DFT results

* hydroxylated monoclinic ZrO2 (-111) surface with a bridging OH density of 4.5 nm⁻², reaction O-H* + Ru(EtCp)2 → O-Ru(EtCp)* + EtCpH (Ru(EtCp)2 = bis(ethylcyclopentadienyl)ruthenium) at a full inhibitor layer of acetylacetone (enol) (bound by Hacac + OH* → C5H7O2* + H2O; 3.0 per nm²), 10 Pa gas pressure, 1.33 nm² cell: transition-state theory on HSE06-D3(BJ)//r2SCAN+rVV10 (remark: not checked against measurements; from a constrained structure, not a true saddle; with estimated vibrations) Arrhenius parameter E_a for the rate constant from the adsorbed state at 250 °C 5.67 eV, log10[k(250 °C)/s⁻¹] for the adsorbed precursor state reacting -42.1, decadic logarithm of the reaction probability per incident molecule at 250 °C -54.7
* clean TiN(100), reaction MoCl5 → MoCl4* + Cl* at a full inhibitor layer of methanethiol (bound by MeSH → CH3S* + ½ H2; 6.2 per nm²), less one molecule per cell,, 10 Pa gas pressure, 1.78 nm² cell: transition-state theory on rev-vdW-DF2//r2SCAN+rVV10 (remark: not checked against measurements; from a constrained structure, not a true saddle; its electronic state is in doubt; the adsorbed precursor is ionized, so this holds only at about one per cell; the rate leaves out the wait in a deeper state, so may be far too fast; the top may be a constrained point on the way into the layer; with estimated vibrations) Arrhenius parameter E_a for the rate constant from the adsorbed state at 400 °C 0.21 eV, log10[k(400 °C)/s⁻¹] for the adsorbed precursor state reacting 10.6, log10 of the site-normalised forward rate (s⁻¹) at 400 °C, reverse step neglected 4.1
* clean (0001) facet of Ru, reaction HfCp(OMe)3 → C8H13HfO3* + H* (by C-H scission; HfCp(OMe)3 = (cyclopentadienyl)trimethoxohafnium) at a full inhibitor layer of acetylacetone (enol) (bound by Hacac → C5H7O2* + ½ H2; 2.5 per nm²), 10 Pa gas pressure, 1.57 nm² cell: transition-state theory on r2SCAN+rVV10 (remark: not checked against measurements; the inhibitors move aside, over an unknown barrier; with estimated vibrations) Arrhenius parameter E_a for the rate constant from the adsorbed state at 250 °C 0.75 eV, base-10 logarithm of the Arrhenius A factor for reaction from the adsorbed precursor state in s⁻¹ at 250 °C 8.4, log10[k(250 °C)/s⁻¹] for the adsorbed precursor state reacting 1.1, decadic logarithm of the reverse reaction rate constant, k in s⁻¹, at 250 °C 9.3, decadic logarithm of the reaction probability per incident molecule at 250 °C -9.6
* a-SiO2 (4.1 OH/nm²), reaction O-H* + ZrCl4 → O-ZrCl3* + HCl at a full inhibitor layer of (dimethylamino)trimethylsilane (bound by SiMe3(NMe2) + H* → SiC3H9* + C2H7N; 2.8 per nm²), 10 Pa gas pressure, 1.45 nm² cell: transition-state theory on optB88-vdW//r2SCAN+rVV10 (remark: not checked against measurements; one patch of a glass that a learned potential made; the slab has a lower form; with estimated vibrations) Arrhenius parameter E_a for the rate constant from the adsorbed state at 250 °C 1.14 eV, log10[k(250 °C)/s⁻¹] for the adsorbed precursor state reacting 0.1, decadic logarithm of the reverse reaction rate constant, k in s⁻¹, at 250 °C 10.7, decadic logarithm of the reaction probability per incident molecule at 250 °C -10.7
* Si0.5Ge0.5(100)-(2×1), with one Cl on each dimer atom, reaction Cl* + AsH3 → AsH2* + HCl, 1.22 nm² cell, gas at 10 Pa: transition-state theory on r2SCAN+rVV10 (remark: this method missed its lab check on sticking probabilities; one random arrangement of the alloy) Arrhenius parameter E_a for the rate constant from the adsorbed state at 250 °C 0.95 eV, base-10 logarithm of the Arrhenius A factor for reaction from the adsorbed precursor state in s⁻¹ at 250 °C 10.8, log10[k(250 °C)/s⁻¹] for the adsorbed precursor state reacting 1.7, decadic logarithm of the reverse reaction rate constant, k in s⁻¹, at 250 °C 7.6, decadic logarithm of the reaction probability per incident molecule at 250 °C -11.7
* a-Al2O3 (7.2 OH/nm²), reaction O-H* + SiMe2(nOct)(NMe2) → O-SiMe2(nOct)* + HNMe2 (SiMe2(nOct)(NMe2) = (dimethylamino)dimethyl(octyl)silane), 10 Pa gas pressure, 2.22 nm² cell: transition-state theory on HSE06-D3(BJ)//r2SCAN+rVV10 (remark: r2SCAN+rVV10 missed its lab check on sticking probabilities; a lower path may exist; crowded by its periodic images; one patch of a glass that a learned potential made; the slab has a lower form) Arrhenius parameter E_a for the rate constant from the adsorbed state at 250 °C 1.17 eV, log10[k(250 °C)/s⁻¹] for the adsorbed precursor state reacting 1.8
* OH- and NH-terminated β-Si3N4(0001) (6.0 OH/nm², 6.0 NH/nm²), reaction O-H* + RuCp2 → O-Ru(C5H5)* + CpH (RuCp2 = bis(cyclopentadienyl)ruthenium), 10 Pa gas pressure, 1.50 nm² cell: transition-state theory on rev-vdW-DF2//r2SCAN+rVV10 (remark: this method missed its lab check on sticking probabilities; the slab has a lower form) Arrhenius parameter E_a for the rate constant from the adsorbed state at 250 °C 1.66 eV, log10[k(250 °C)/s⁻¹] for the adsorbed precursor state reacting -3.3, decadic logarithm of the reverse reaction rate constant, k in s⁻¹, at 250 °C 8.0, decadic logarithm of the reaction probability per incident molecule at 250 °C -18.0
* a-HfO2 (6.7 OH/nm²), reaction [C5H7O2]* + Hf(MeCp)2Me(OMe) → Me* + [C5H7O2]Hf(MeCp)2(OMe)* (Hf(MeCp)2Me(OMe) = methoxo(methyl)bis(methylcyclopentadienyl)hafnium) at a full inhibitor layer of acetylacetone (enol) (bound by Hacac + OH* → C5H7O2* + H2O; 3.3 per nm²), 10 Pa gas pressure, 1.19 nm² cell: transition-state theory on HSE06-D3(BJ)//r2SCAN+rVV10 (remark: not checked against measurements; an unconfirmed saddle; one patch of a glass that a learned potential made; with estimated vibrations) Arrhenius parameter E_a for the rate constant from the adsorbed state at 250 °C 2.17 eV, log10[k(250 °C)/s⁻¹] for the adsorbed precursor state reacting -10.1, log10 of the site-normalised forward rate (s⁻¹) at 250 °C, reverse step neglected -18.0
* clean (110) facet of W, reaction Hf(OtBu)4 → C16H35HfO4* + H* (by C-H scission; Hf(OtBu)4 = tetrakis(tert-butoxo)hafnium) at a full inhibitor layer of ethanol (bound by EtOH → C2H5O* + ½ H2; 6.7 per nm²), less one molecule per cell,, 10 Pa gas pressure, 1.48 nm² cell: transition-state theory on rev-vdW-DF2//r2SCAN+rVV10 (remark: not checked against measurements; an unconfirmed saddle; the inhibitors move aside, over an unknown barrier; the reference layer relaxed to a lower form; with estimated vibrations) Arrhenius parameter E_a for the rate constant from the adsorbed state at 250 °C 2.01 eV, log10[k(250 °C)/s⁻¹] for the adsorbed precursor state reacting -9.6, decadic logarithm of the reverse reaction rate constant, k in s⁻¹, at 250 °C 6.5, decadic logarithm of the reaction probability per incident molecule at 250 °C -23.9
* a-TiO2 (4.1 OH/nm²), reaction O-H* + MoCl5 → O-MoCl4* + HCl at a full inhibitor layer of acetic acid (bound by AcOH + OH* → C2H3O2* + H2O; 4.1 per nm²), less one molecule per cell,, 10 Pa gas pressure, 1.46 nm² cell: transition-state theory on rev-vdW-DF2//r2SCAN+rVV10 (remark: not checked against measurements; from a constrained structure, not a true saddle; one patch of a glass that a learned potential made; with estimated vibrations) Arrhenius parameter E_a for the rate constant from the adsorbed state at 400 °C 0.23 eV, log10[k(400 °C)/s⁻¹] for the adsorbed precursor state reacting 11.5, decadic logarithm of the reaction probability per incident molecule at 400 °C -0.3
* clean (110) facet of Mo, reaction MoCl5 → MoCl4* + Cl* at a full inhibitor layer of trimethylamine (bound by NMe3 → C3H8N* + ½ H2; 3.3 per nm²), less one molecule per cell,, 10 Pa gas pressure, 1.54 nm² cell: transition-state theory on optB88-vdW//r2SCAN+rVV10 (remark: not checked against measurements; from a constrained structure, not a true saddle; other bonds change too; with estimated vibrations) Arrhenius parameter E_a for the rate constant from the adsorbed state at 400 °C 0.51 eV, log10[k(400 °C)/s⁻¹] for the adsorbed precursor state reacting 9.4, decadic logarithm of the reverse reaction rate constant, k in s⁻¹, at 400 °C 0.3, decadic logarithm of the reaction probability per incident molecule at 400 °C 0.0
* clean (111) facet of Cu, reaction C2H3O2* + H2O → AcOH + OH* at a full inhibitor layer of acetic acid (bound by AcOH → C2H3O2* + ½ H2; 6.7 per nm²), 10 Pa gas pressure, 1.48 nm² cell: transition-state theory on rev-vdW-DF2//r2SCAN+rVV10 (remark: r2SCAN+rVV10 missed its lab check on layers' densities and losses; includes a rearrangement of the surface; other bonds change too) Arrhenius parameter E_a for the rate constant from the adsorbed state at 250 °C 0.36 eV, log10[k(250 °C)/s⁻¹] for the adsorbed precursor state reacting 9.2
* Cu2O(100) model of the Cu native oxide, with 5.6 bridging OH sites per nm², reaction [C4H10O3P]* + Ru(tmm)(CO)3 → [C4H10O3P]Ru(tmm)(CO)2* + CO (Ru(tmm)(CO)3 = tricarbonyl(trimethylenemethane)ruthenium) at a full inhibitor layer of butylphosphonic acid (bound by BuPO3H2 + OH* → PC4H10O3* + H2O; 5.6 per nm²), 10 Pa gas pressure, 1.43 nm² cell: transition-state theory on HSE06-D3(BJ)//r2SCAN+rVV10 (remark: not checked against measurements; from a constrained structure, not a true saddle; with estimated vibrations) Arrhenius parameter E_a for the rate constant from the adsorbed state at 250 °C 7.33 eV, log10[k(250 °C)/s⁻¹] for the adsorbed precursor state reacting -57.7, decadic logarithm of the reaction probability per incident molecule at 250 °C -72.7